Simulation summary

Q: What does r2SCAN ΔSCF give for the O atom (of those within 4 Å) whose 1s level changes most at interstitial H (charge -1) in amorphous multicomponent oxide with In, Ga and Zn cations in a mole ratio of 3:1:1 (remark: not checked against measurements; a learned potential made the glass; without the cell's charged background, about 0.2 eV higher per unit of positive charge; some sites aren't minima in HSE06; some sites include a lasting rearrangement of the glass; most sites probably have a lower form)?
A: The mean shift in O 1s core-electron binding energy (ΔCEBE) across 32 sites, measured from the oxygen average in the defect-free film is -0.44 eV, the shift in O 1s core-electron binding energy (ΔCEBE) from the O average of the film without defects, minimum of 32 sites is -1.15 eV, the ΔBE(O 1s) relative to the O mean in the defect-free film (max of 32 sites) is 0.71 eV, the relative O 1s binding energy (O mean in the defect-free film set to zero), mean across the 3 sites with 2 In + 1 Ga coordination is -0.34 eV, the relative O 1s binding energy (O mean in the defect-free film set to zero), mean across the 4 sites with 2 In + 1 Zn coordination is -0.82 eV and the relative O 1s binding energy (O mean in the defect-free film set to zero), mean across the 3 sites with 3 In + 1 Zn coordination is -0.59 eV.

Task: estimate the LAK ΔSCF on r2SCAN geometries result for an O atom (bonded to 1 Ti at 1.92 Å and 2 Zr at 2.02 to 2.27 Å; 2.8 Å from the defect's centre; 2.1 Å into the monoclinic ZrO2(010) from the electrode's outer plane) at C on N's site (in the electrode's outer plane) in a stack of stack of ZrO₂ (monoclinic, (010) orientation) between TiN(001) electrodes with its oxygen content raised by 5.5 atoms/nm² (remark: atoms' shifts narrowly missed their lab check; one small model of the interface; the shift's zero is unsure by a few tenths of an eV).
Answer: ΔEB(O 1s) with respect to the mean EB 3 to 5.5 Å from the metal in monoclinic ZrO₂(010) without the defect -0.59 eV

Task: estimate the r2SCAN ΔSCF result for an O atom (neighbours Ga at 1.91 Å (which has 5 O), In at 2.06 Å (6 O), In at 2.18 Å (6 O), In at 2.32 Å (6 O); 2.36 Å from the defect) at an O vacancy (charge +2; the missing O was bonded to 3 In and 1 Zn; nearest metals In at 2.3 Å, In at 2.3 Å, Zn at 2.5 Å, In at 2.5 Å and Ga at 3.4 Å) in amorphous multicomponent oxide with In, Ga and Zn cations in a mole ratio of 3:2:1 (remark: not checked against measurements; a learned potential made the glass; includes a lasting rearrangement of the glass; without the cell's charged background, about 0.2 eV higher per unit of positive charge).
Answer: O 1s chemical shift in binding energy, referenced to the average of all O sites in the defect-free film 0.09 eV

Task: estimate the PBEsol ΔSCF on r2SCAN geometries result for B on Si's site next to a vacancy of O in HfSiO4 (I41/amd) (charge +1, atom: O with 1 B at 1.38 Å and 2 Hf at 2.21 to 2.40 Å, 1.4 Å from the defect) (remark: such values missed their lab check).
Answer: O 1s core-level binding energy shift from the defect-free crystal 0.37 eV

Q: What does LAK ΔSCF on r2SCAN geometries give for an O atom (neighbours Ga at 1.89 Å (which has 5 O), Zn at 1.90 Å (4 O), Zn at 1.94 Å (4 O); 3.25 Å from the defect) at an O vacancy holding two H (charge 0; as two H on metals; the missing O was bonded to 1 Ga and 3 Zn; nearest metals Zn at 1.6 Å, Ga at 2.0 Å, Zn at 2.2 Å, Zn at 2.3 Å and Ga at 3.3 Å) in amorphous Ga-Zn oxide (Ga:Zn = 1:5) (remark: not checked against measurements; a learned potential made the glass)?
A: The O 1s chemical shift in binding energy, referenced to the average of all O sites in the defect-free film is -0.34 eV.

Task: estimate the HSE06 ΔSCF on r2SCAN geometries result for an O atom (neighbours Ga at 1.92 Å (which has 3 O), In at 2.19 Å (6 O), In at 2.21 Å (5 O), In at 2.42 Å (6 O); 2.7 Å from the defect) at an O vacancy (charge 0; the missing O was bonded to 2 In and 2 Ga; nearest metals Ga at 1.6 Å, Ga at 1.7 Å, In at 2.6 Å, In at 2.8 Å and Ga at 3.4 Å) in amorphous oxide of In and Ga in the atomic ratio 2:1 (remark: not checked against measurements; a learned potential made the glass; includes a lasting rearrangement of the glass).
Answer: O 1s chemical shift in binding energy, referenced to the average of all O sites in the defect-free film 0.58 eV

Task: estimate the PBEsol ΔSCF on r2SCAN+rVV10 geometries result for an O atom (in C2H3O2; bonded to C, and to Zn of the surface; one of 2 alike) of the adsorbed product of the step OH* + AcOH → OAc* + H2O on (0001) face of wurtzite-structure ZnO after hydroxylation, carrying 5.6 OH bridges per nm² (adsorption density 0.92 nm⁻²) (remark: not checked against measurements; the slab has an unscreened polarization field; the product may have lower forms).
Answer: O 1s binding energy minus that of O bonded to C in gaseous AcOH -3.13 eV

Task: estimate the PBEsol ΔSCF on HSE06 geometries result for an O atom (bonded to 2 Si at 1.65 to 1.66 Å with an angle of 131°; 0.7 Å from the defect's centre; 3.3 Å into the amorphous Si2N2O from the interface) at an N vacancy (charge 0; spin moment 1 μB; 2.7 Å into the amorphous Si2N2O from the interface) in a stack of Si₂N₂O-on-silicon system with (001) substrate orientation (remark: atoms' shifts narrowly missed their lab check; one small model of the interface; the mean of any spin-split line; atoms move off their sites).
Answer: O 1s CLS vs. mean BE inside defect-free a-Si₂N₂O 0.03 eV

Task: estimate the PBEsol ΔSCF on r2SCAN+rVV10 geometries result for an O atom (in ClMoO2; bonded to Mo, and to 2 Mo of the surface) of the adsorbed product of the step MoO2Cl2 → MoO2Cl* + Cl* on Mo(110) with half a monolayer of O adsorbed at three-fold hollows in a (2×1) pattern (adsorption density 0.89 nm⁻²) (remark: not checked against measurements; the product may have lower forms).
Answer: O 1s binding energy shift relative to O bonded to Mo in gas-phase MoO₂Cl₂ (work function of the adsorbate-free surface added) -2.61 eV

Task: estimate the r2SCAN ΔSCF result for an O atom (neighbours Ga at 1.88 Å (which has 4 O), Ga at 1.92 Å (3 O), Ga at 2.01 Å (5 O); 2.69 Å from the defect) at an O vacancy holding one H (charge -1; as H on metal; the missing O was bonded to 2 In and 1 Ga; nearest metals In at 1.9 Å, In at 1.9 Å, Ga at 1.9 Å, In at 3.3 Å and Ga at 3.5 Å) in amorphous oxide of In and Ga in the atomic ratio 1:2 (remark: not checked against measurements; a learned potential made the glass; metals trap two of the electrons, and in HSE06 such forms are almost never as stable as charge +1; without the cell's charged background, about 0.2 eV higher per unit of positive charge).
Answer: O 1s chemical shift in binding energy, referenced to the average of all O sites in the defect-free film 0.27 eV

Q: What does r2SCAN ΔSCF give for B on Be's site next to Li on Be's site in wurtzite BeO (P63mc) (charge 0, atom: O with 1 B at 1.45 Å, 2 Be at 1.66 to 1.67 Å and 1 Li at 1.86 Å, 1.4 Å from the defect) (remark: such values missed their lab check)?
A: The O 1s core-level binding energy shift from the defect-free crystal is 0.42 eV, the initial-state term of ΔEB(O 1s) (defective minus perfect crystal) is 0.34 eV and the core-hole screening component of the oxygen 1s XPS chemical shift vs. the defect-free crystal is 0.08 eV.

Q: What does PBEsol ΔSCF on HSE06 geometries give for an O atom (bonded to 2 Al at 1.84 to 2.14 Å, 1 Hf at 2.22 Å and 1 Zr at 2.32 Å; 2.2 Å from the defect's centre; 0.1 Å into the amorphous Al2O3 from the interface) at an O vacancy (charge +2; at the interface) in a stack of Hf₀.₅Zr₀.₅O₂ (orthorhombic, (100) orientation) on Al₂O₃ (amorphous) (remark: atoms' shifts narrowly missed their lab check; one small model of the interface; the alloy is an ordered stand-in; includes this model's interface dipole)?
A: The O 1s core-level shift from the average line within undefected orthorhombic-phase Hf₀.₅Zr₀.₅O₂ is 0.88 eV, the initial-state part of the O 1s shift relative to the mean line inside the orthorhombic Hf₀.₅Zr₀.₅O₂ without the defect is 0.58 eV and the final-state part of the O 1s CLS vs. the mean line in the interior of defect-free o-Hf₀.₅Zr₀.₅O₂ is 0.30 eV.

Task: estimate the LAK ΔSCF on r2SCAN geometries result for an O atom (neighbours Ga at 1.82 Å (which has 4 O), Zn at 1.91 Å (3 O), Zn at 2.04 Å (5 O); 3.03 Å from the defect) at an O vacancy holding one H (charge -1; as H on metal; the missing O was bonded to 3 In and 1 Zn; nearest metals Zn at 2.1 Å, In at 2.3 Å, In at 2.5 Å, In at 2.5 Å and In at 2.8 Å) in low-density amorphous InGaZnO₄ (5.53 g/cm³) (remark: not checked against measurements; a learned potential made the glass; it may ionize in a larger cell; metals trap two of the electrons, and in HSE06 such forms are almost never as stable as charge +1; without the cell's charged background, about 0.2 eV higher per unit of positive charge).
Answer: O 1s chemical shift in binding energy, referenced to the average of all O sites in the defect-free film -0.63 eV

Q: What does HSE06 ΔSCF on r2SCAN geometries give for an O atom (neighbours Ga at 1.84 Å (which has 4 O), Ga at 1.87 Å (4 O), Ga at 1.88 Å (4 O); 2.55 Å from the defect) at an O vacancy (charge 0; the missing O was bonded to 3 Ga; nearest metals Ga at 1.4 Å, Ga at 1.7 Å, Ga at 2.4 Å, Ga at 3.5 Å and In at 3.6 Å) in amorphous multicomponent oxide with In, Ga and Zn cations in a mole ratio of 1:4:1 (remark: not checked against measurements; a learned potential made the glass)?
A: The O 1s chemical shift in binding energy, referenced to the average of all O sites in the defect-free film is 0.94 eV.

Task: estimate the r2SCAN ΔSCF on r2SCAN+rVV10 geometries result for an O atom (in C2H6AlO; bonded to C and Al; accepting an H bond from O) of the adsorbed product of the step O-AlMe2* + H2O2 → O-AlMe(OMe)* + H2O (earlier: AlMe3 monomer binds at O-H and loses Me as CH4) on hydroxylated α-Al2O3(0001), with 15.3 bridging OH per nm² (coverage 0.73 per nm²) (remark: not checked against measurements; the product may have lower forms).
Answer: ΔBE(O 1s) vs. O bonded to H and O in H₂O₂(g) -5.42 eV, initial-state term of the O 1s core-level binding-energy shift relative to O with H and O neighbours in gaseous H₂O₂ -3.45 eV and O 1s final-state shift referenced to the O bonded to O and H in H₂O₂(g) -1.97 eV

Task: estimate the PBEsol ΔSCF on r2SCAN+rVV10 geometries result for an O atom (bonded to C and Si; one of 2 alike) of intact adsorbed Si(OMe)4 on bare Cu(111) (coverage 1.14 per nm²) (remark: not checked against measurements; the hole is probably overscreened in this small cell).
Answer: core-level O 1s binding-energy shift (relative to O bonded to C and Si in gaseous Si(OMe)4, after adding the adsorbate-free surface's work function) -0.08 eV